According to r2SCAN meta-GGA, NbRh3 in Pm-3m (remark: not checked against measurements) has an electron-phonon coupling parameter of 0.258, an electron–phonon transport coupling parameter of 0.256 and an ω_ln (log-averaged phonon frequency) of 21.0 meV.

According to r2SCAN meta-GGA, a Ge–Ge defect pair (Ge_Si–Ge_Si) in low quartz (SiO₂) (charge 0) (remark: such values missed their lab check) has an initial-state chemical shift of the oxygen 1s binding energy for one atom 0.7 Å from the centre of the defect, referenced to the perfect lattice of 0.47 eV, an O 1s ΔBE (initial state, defective minus perfect crystal, 2-atom average at 2.3 Å from the defect center) of 0.25 eV, an initial-state chemical shift of the oxygen 1s binding energy for one atom 2.7 Å from the centre of the defect, referenced to the perfect lattice of 0.22 eV, an initial-state chemical shift of the oxygen 1s binding energy for one atom 2.8 Å from the centre of the defect, referenced to the perfect lattice of 0.22 eV, an O 1s ΔBE (initial state, defective minus perfect crystal, 2-atom average at 2.9 Å from the defect center) of 0.21 eV and a Si 2p ΔBE (initial state, defective minus perfect crystal, 2-atom average at 3.5 Å from the defect center) of -0.01 eV.

According to r2SCAN + SOC + Boltzmann transport with a constant relaxation time, Ti6Ge5 in Ibam (r2SCAN structure, axes c < a < b) (remark: the same calculation in r2SCAN missed its lab check on Hall coefficients for a constant mean free path; the mean Hall coefficient's sign depends on the scattering that is assumed; so anisotropic that a polycrystal's value can lie far from the mean) has an initial slope dρ_H/dB of the ordinary Hall resistivity for B ∥ a at 295 K (negative if electron-like) of 7.54 ×10⁻¹⁰ m³/C, an ordinary Hall coefficient R_0 at 295 K in a weak field parallel to b (negative for electron-like carriers) of -0.060 ×10⁻¹⁰ m³/C, a low-field ordinary Hall coefficient R_H at 295 K for B ∥ c of 1.04 ×10⁻¹⁰ m³/C and an orientationally averaged weak-field ordinary Hall coefficient at 295 K of 2.84 ×10⁻¹⁰ m³/C.

According to optB88-vdW//rev-vdW-DF2, the reaction Rh(cyclo[CH2CH2CHCHCH2CHCHCH])(acac)* → Rh(acac)* + cyclo[CH2CH2CHCHCH2CHCHCH]* on Rh(111) (acac: acetylacetonate) (remark: the same calculation in rev-vdW-DF2 missed its lab check; the path may rise further; only an estimate, as no saddle converged) has an activation barrier relative to the adsorbed reactant of 1.57 eV.

At the PBE0-D3(BJ)//ωB97X-D3(BJ) level, the gas-phase ion-pair formation e⁻ + CF2CFCF2 → CF2=C=CF2⁺ + F⁻ + e⁻ (parent molecule: pentafluoroallyl radical) (remark: not checked against measurements) shows a thermochemical onset at 0 K of 9.54 eV.

According to r2SCAN meta-GGA, Mn at the Σ13 (320)[001] symmetric tilt grain boundary in fcc Cu (substituting for Cu 3.4 Å from the boundary plane, one solute atom per 0.69 nm²) (remark: this method missed its lab check) has an energy of the segregated solute minus that of the solute on a substitutional site in bulk Cu of 0.07 eV.

According to rev-vdW-DF2, the band of the antisymmetric C-H stretch of CH3 bonded to Si (6 modes per cell) at the reacting site after the step SiMe3(NMe2) → SiMe3* + NMe2* on clean monoclinic HfO₂(1̄11) surface (1.3 nm² cell) (remark: the product may have lower forms) has a mean internuclear distance r of the bonds taking part in the stretch of 1.103 Å.

According to scalar-relativistic Hartree-Fock, a single gas-phase pair of neutral B and K atoms (lowest electronic state found, relative to the separate atoms) (remark: not checked against measurements) has an E_int at R = 0.3 Å of 1000.4 eV, an E_int at R = 0.35 Å of 696.3 eV, an E_int at R = 0.4 Å of 502.2 eV, an E_int at R = 0.45 Å of 375.2 eV, an E_int at R = 0.5 Å of 289.5 eV and an E_int at R = 0.6 Å of 184.3 eV.

According to rev-vdW-DF2, the bond scission of adsorbed CHOH that gives HCO* and H* on molybdenum (321) (remark: this method missed its lab check) has an activation barrier relative to the adsorbed reactant of 0.43 eV.

At the HSE06 on r2SCAN geometries level, a Zn atom (bonded to 4 O; 3.84 Å from the defect) at interstitial H (charge -1; as H on metal; nearest metals Zn at 1.6 Å, Zn at 1.8 Å, In at 2.2 Å, Zn at 2.6 Å and Zn at 3.4 Å) in In-Zn-O in the amorphous phase (In:Zn at. ratio 1:3) (remark: such values missed their lab check; a learned potential made the glass; usually not the lowest form at this charge; includes a lasting rearrangement of the glass) shows a ⁶⁷Zn NMR quadrupolar coupling parameter C_Q of 12.3 MHz.

According to a mean-field microkinetic model on RPBE//rev-vdW-DF2 (worse than guessing on published processes), thermal ALD of Ru films on a Ru(0001) substrate by alternating pulses of Ru(η4-C4H6)(η6-C6H5Et) and H₂O (doses: 10 Pa for 2 s then 100 Pa for 10 s, with 5 s purges, PhEt: ethylbenzene) (remark: this model missed its lab check; the precursor already loosens a ligand as it lands; the model has no sink for the precursor's carbon, so any that stays limits growth; self-limited growth) has a net Ru atom uptake per ALD cycle at 400 °C of 1.3 atoms/nm².

According to r2SCAN-D4/SMD//B3LYP-D4, the aqueous cleavage of the Si-N bond of Si(NH2)2F-NH2 (a cluster model of silicon nitride) by acid hydrolysis with H3O⁺ (3 further explicit waters, etchant at 1 mol/L, an alternative to the lowest path found, associative path) (remark: this method missed its lab check; ωB97M-V's Si-N barriers are far below those from measured etch rates) has an effective activation Gibbs energy at 25 °C (maximum rise above the lowest preceding minimum, reactants included) of 52.5 kJ mol⁻¹.

At the ωB97M-V//ωB97X-D3(BJ) level, the encounter complex in the gas-phase protolytic reaction of ScBr₃ with HI yielding ScBr₂I and HBr (singlet) (remark: not checked against measurements) shows an enthalpy relative to the separated reactants at 298 K of -55.5 kJ mol⁻¹.

At the PBE0-D3(BJ)//ωB97X-D3(BJ) level, the gas-phase dissociative electron attachment e⁻ + CoCp(CO)(PH3) → Co(CO)(PH3) + Cp⁻ (remark: not checked against measurements) shows a thermochemical onset at 0 K of 1.52 eV.

According to CCSD(T)//ωB97X-D3(BJ), the splitting of a free NiHCl molecule into neutral NiCl and H fragments (remark: not checked against measurements) has a 0 K bond dissociation energy of 2.47 eV.

According to scalar-relativistic LDA, a single gas-phase pair of neutral Al and K atoms (lowest electronic state found, relative to the separate atoms) (remark: not checked against measurements) has an E_int at R = 0.9 Å of 111.0 eV, an E_int at R = 1 Å of 77.40 eV, an E_int at R = 1.1 Å of 52.47 eV, an E_int at R = 1.2 Å of 35.32 eV, an E_int at R = 1.3 Å of 23.90 eV and an E_int at R = 1.4 Å of 16.38 eV.